DFT results

Q: What does DFT (PBEsol) give for the barium yttrium copper selenide BaYCuSe3 (space group P21/m) (remark: doubtful)?
A: The hole eff. mass (directional harmonic avg.) is 0.732 m_e.